Compound  Space group  System  Theory  Mean IS (vs. CaSnO3 or SnO2) [mm/s]
Fe3TiSn2(PO4)6  R3  119Sn Mössbauer spectrum  DFT (r2SCAN)  3.38
Ca6Rh2Sn  Immm  119Sn Mössbauer spectrum  DFT (r2SCAN)  1.89
La3InSn6  Cmmm  119Sn Mössbauer spectrum  DFT (r2SCAN)  2.31
BaSn2O3  C2  119Sn Mössbauer spectrum  DFT (r2SCAN)  2.28
Sn3Te2S  Immm  119Sn Mössbauer spectrum  r2SCAN+rVV10  3.59
Ba2Sn2Sb3  C2/m  119Sn Mössbauer spectrum  r2SCAN+rVV10  2.63
Ca2Rh3Sn5  Cmc21  119Sn Mössbauer spectrum  DFT (r2SCAN)  1.89
La2MgAu3Sn4  P-4m2  119Sn Mössbauer spectrum  DFT (r2SCAN)  1.90